r²SCAN on r²SCAN+rVV10 geometries predicts that the reaction S-S + CH3OH → S-OCH3 + H-S of one molecule with one S-S bond in GeS<sub>2</sub> glass (at one 2.05 Å bond picked as typical, with the attacked S bonded to 1 S and 1 Ge, and the leaving S to 1 S and 1 Ge at an angle of 93° to the bond) (remark: not checked against measurements; a learned potential made the glass) has a pre-reaction complex (PRC) formation energy from the free gas molecule and the empty glass host of 0.03 eV.